At the SevenNet-l3i5 (machine-learned potential) level, Zr₆NiTe₂ [P-62m] (-0.8% biaxial strain parallel to (10-10)) shows a strain-induced change in total energy of 1.057 meV atom⁻¹ and a half-trace of the in-plane stress tensor (compression negative) of -0.994 GPa.
According to DFT-PBE, Cs2AgBiBr6 [Fm-3m] (-2.4% biaxial strain in the (001) plane) has a strain-induced change in total energy of 5.387 meV atom⁻¹ and a half-trace of the in-plane stress tensor (compression negative) of -1.025 GPa.
At the DFT-PBEsol level, zinc-blende boron phosphide (-1% strain applied along the [111] axis) shows a strain-induced change in total energy of 1.521 meV atom⁻¹ and a σ (uniaxial, tension positive) of -4.195 GPa.
According to MEAM (force field), rock-salt titanium nitride [Fm-3m] ((001)-plane biaxial strain: -4.5%, cell clamped out of plane) has a strain-induced change in total energy of 102.4 meV atom⁻¹ and a half-trace of the in-plane stress tensor (compression negative) of -43.17 GPa.
According to PET-MAD-S 1.6+D3(BJ) (machine-learned potential), chernovite-(Y) (yttrium arsenate) (+0.8% strain applied along the [100] axis) has a strain-induced change in total energy of 0.576 meV atom⁻¹ and a σ (uniaxial, tension positive) of 1.733 GPa.
At the SevenNet-0 (machine-learned potential) level, Pt₃Bi₂Se₂ [I2₁3] (+1% strain applied along the [110] axis) shows a strain-induced change in total energy of -3.004 meV atom⁻¹ and a σ (uniaxial, tension positive) of 0.331 GPa.
According to rigid-ion Morse (force field), cubic strontium titanate (+2.4% strain applied along the [111] axis) has a strain-induced change in total energy of 6.374 meV atom⁻¹ and a σ (uniaxial, tension positive) of 7.010 GPa.
At the SevenNet-l3i5 (machine-learned potential) level, Pt2Pd2GeSi3 [Pm] (-0.75% uniaxial strain along [010]) shows a strain-induced change in total energy of 0.150 meV atom⁻¹ and a σ (uniaxial, tension positive) of -0.399 GPa.
According to PET-OMAD-S+D3(BJ) (machine-learned potential), ZrPtS₄ [P2/m] ((100)-plane biaxial strain: -4.5%, cell clamped out of plane) has a strain-induced change in total energy of 40.69 meV atom⁻¹ and a half-trace of the in-plane stress tensor (compression negative) of -8.723 GPa.
According to PET-OMat-S (machine-learned potential), Ti₂Ta₂Co₅Ni [P4mm] (ε = +2% along [001], all other strain components zero) has a strain-induced change in total energy of 4.407 meV atom⁻¹ and a σ (uniaxial, tension positive) of 5.221 GPa.
According to MACE-MPA-0 (machine-learned potential), tetragonal WSi2 [I4/mmm] (-1.6% biaxial strain in the (001) plane) has a strain-induced change in total energy of 14.98 meV atom⁻¹ and a half-trace of the in-plane stress tensor (compression negative) of -11.40 GPa.
According to GFN1-xTB (tight binding), GeSi4 [R3m] (+2% uniaxial strain along [0001], other dimensions held) has a strain-induced change in total energy of 4.158 meV atom⁻¹ and a σ (uniaxial, tension positive) of 2.910 GPa.
According to PBE+D3(BJ), zinc metastannate [R3c] (+2% biaxial strain parallel to (0001)) has a strain-induced change in total energy of 9.060 meV atom⁻¹ and a half-trace of the in-plane stress tensor (compression negative) of 6.215 GPa.
At the PET-OMat-S (machine-learned potential) level, Cs₂InBiBrCl₅ [I4mm] (ε = -2.25% along [001], all other strain components zero) shows a strain-induced change in total energy of 1.747 meV atom⁻¹ and a σ (uniaxial, tension positive) of -0.679 GPa.
At the Stillinger-Weber (force field) level, zinc blende ZnS [F-43m] (-1% biaxial strain parallel to (001)) shows a strain-induced change in total energy of 1.156 meV atom⁻¹ and a half-trace of the in-plane stress tensor (compression negative) of -0.982 GPa.
At the DFT (r2SCAN) level, NaNbN₂ [R-3m] (ε = +2% along [1-100], all other strain components zero) shows a strain-induced change in total energy of 5.916 meV atom⁻¹ and a σ (uniaxial, tension positive) of 8.058 GPa.
According to SevenNet-l3i5 (machine-learned potential), cubic zirconium nitride (-0.8% strain applied along the [001] axis) has a strain-induced change in total energy of 1.043 meV atom⁻¹ and a σ (uniaxial, tension positive) of -3.455 GPa.
At the GFN1-xTB (tight binding) level, HfV4C3 [P63/mmc] (+1% uniaxial strain along [0001]) (remark: doubtful: it relaxed to a cell whose proportions differ from the given one's by over 8%) shows a strain-induced change in total energy of 0.818 meV atom⁻¹ and a σ (uniaxial, tension positive) of 2.060 GPa.
At the PET-OMat-S (machine-learned potential) level, ordered Ga₀.₆₂₅Al₀.₃₇₅N [Cm] (ε = +2% along [001], all other strain components zero) shows a strain-induced change in total energy of 4.430 meV atom⁻¹ and a σ (uniaxial, tension positive) of 6.185 GPa.
According to Stillinger-Weber (force field), Cd₆ZnS₇ [I-4m2] (-2% biaxial strain parallel to (110)) has a strain-induced change in total energy of 7.437 meV atom⁻¹ and a half-trace of the in-plane stress tensor (compression negative) of -2.571 GPa.
According to PET-OMAD-S+D3(BJ) (machine-learned potential), zinc germanium nitride [R3m] (+2% strain applied along the [0001] axis) has a strain-induced change in total energy of 3.804 meV atom⁻¹ and a σ (uniaxial, tension positive) of 5.469 GPa.
At the MACE-MPA-0 (machine-learned potential) level, SnSi4Ge5 [R3m] (-2.25% biaxial strain in the (0001) plane, other dimensions held) shows a strain-induced change in total energy of 12.67 meV atom⁻¹ and a half-trace of the in-plane stress tensor (compression negative) of -4.133 GPa.
According to DFT-PBEsol, MgZn3Te4 [I-42m] (+1.6% uniaxial strain along [110]) has a strain-induced change in total energy of 1.173 meV atom⁻¹ and a σ (uniaxial, tension positive) of 0.838 GPa.
At the PET-MAD-S 1.6 (machine-learned potential) level, ordered W₀.₅Mo₀.₅N [Pmm2] (applied [010]–[100] shear of +2.25%) shows a strain-induced change in total energy of 1.318 meV atom⁻¹ and a τ_shear of 1.997 GPa.